compound  space group  system  functional  remark  result
8H-ZnS  -  Hg_Zn (site 2 of 4), Hg doping level: 12.5%  HSE06  -  unit-cell parameter a 3.872 Å; c lattice constant 25.45 Å; ⟨d⟩ from the doped site to its 4 NNs 2.509 Å; per-atom volume change ΔV/V0 3.447 %
BaP3  C2/m, No. 12  -  HSE06  -  Voigt–Reuss–Hill shear modulus 25.46 GPa; Young's modulus E in the Hill approximation 64.24 GPa; Voigt-Reuss-Hill Poisson ratio ν_VRH 0.262; polycrystalline P-wave velocity 4.513 km/s; polycrystalline shear wave velocity 2.564 km/s; Debye temperature from elastic constants 291.5 K
Hf2ZrCN2  Immm  (010) surface, 11.4 Å film  r2SCAN+SOC  -  DOS within ~0.2 eV of EF 0.272 states/eV per atom
PdIrHf2  -  (001)-cut slab, around 9 Å in thickness, indices relative to the ordered structure's axes, outermost Ir exchanged for Co  HISS  -  DOS within ~0.2 eV of EF 0.561 states/eV per atom
ScAsTe  P4/nmm  (100) surface, 3.9 Å film  r2SCAN  -  γ_surf 0.4 J m-2
CaCsN3O6  R3, No. 146  neutral Vac_Ca, 44-atom host supercell, chemical potentials taken from the elemental phases  PBEsol  -  energy of formation 8.4 eV
Al2Pd3Y  P6_3/mmc, No. 194  Zn_Pd (4-fold site), 1 out of 24  HSE06  doubtful: it includes the strain energy of another functional's geometry  energy of substitution 1.7 eV
SnZrMg  P4/nmm, No. 129  -  MACE-MPA-0 (machine-learned potential)  -  bulk modulus 91 GPa
GaY2Te(001) surface  Cmcm, No. 63  6.2 Å thin film  LDA  -  DOS within ~0.2 eV of EF 1.097 states/eV per atom
V4N2PAs  P-6m2, No. 187  -  optB88-vdW  -  DOS within ~0.2 eV of EF 0.698 states/eV per atom
Zn2PtBa2  C2/m, No. 12  Ni_Pt, 1 out of 6  N12  -  DOS within ~0.4 eV of EF 0.658 states/eV per atom
Mg2CdHgSe4  I-4  -  WC  -  formation enthalpy -0.8 eV atom⁻¹
Al5Rh2  P6_3/mmc, No. 194  Pt_Rh (9-fold site), 1 out of 8  SevenNet-l3i5 (machine-learned potential)  -  energy of substitution -0.1 eV
ZnCu4Mg5(110) surface  P4/mmm, No. 123  8.8 Å thin film  optPBE-vdW  -  DOS within ~0.2 eV of EF 0.330 states/eV per atom
CaSc4Ga5  P4/mmm  -  PET-OMat-S (machine-learned potential)  -  average volume per atom 20 Å³ per atom
alpha-BiSeO3Cl  -  -  DD-r2SCANH  -  calculated widest band gap in the vicinity of the Fermi level 5.628 eV; calculated ε(lowest unoccupied) − ε(highest occupied) 5.628 eV
SnLaMg2Ge  I4mm, No. 107  -  PET-MAD-S 1.6 (machine-learned potential)  -  formation enthalpy -0.6 eV atom⁻¹
V2MoIr  Fm-3m  Sn substituting for V, 1 in 16  r2SCAN+SOC  -  DOS within ~0.4 eV of EF 0.982 states/eV per atom
Pd3Co4(100) surface  Immm, No. 71  5.2 Å thin film  PBEsol  -  electron work function 4.7 eV
Yb2Ni4AsP3  Amm2  -  PBEsol  doubtful: it relaxed to a cell whose proportions differ from the given one's by over 8%  DOS within ~0.4 eV of EF 1.937 states/eV per atom; Voigt–Reuss–Hill shear modulus 71.16 GPa; Young's modulus E in the Hill approximation 182.4 GPa; maximum zone-centre vibrational frequency of the computational cell 400.2 cm-1; YbNi2P2–YbNi2As2 mixing energy (I4/mmm endmembers as reference) 5.714 meV/atom; Voigt-Reuss-Hill Poisson ratio ν_VRH 0.282
Mn2Ga5  P4/mbm  (100) surface, 13.0 Å film  PBEsol  -  magnetic moment per atom 0.6 μ_B/atom
FeMoO4  F-43m  V substituting for Mo, 1 in 4  PBEsol  -  DOS within ~0.4 eV of EF 0.364 states/eV per atom; spin polarisation near the Fermi level -100 %; total spin magnetic moment of the cell 17 Bohr magnetons; largest local magnetic moment (spin contribution) 3.326 Bohr magnetons
In3Ga4As7  R3  neutral In interstitial, 28-atom cell  r2SCAN  -  maximum host-atom displacement 2.513 Å
Sn2Au3Mg8  Cmmm, No. 65  -  MACE-MPA-0 (machine-learned potential)  -  lowest zone-centre optic mode frequency (negative when imaginary) 43.39 cm-1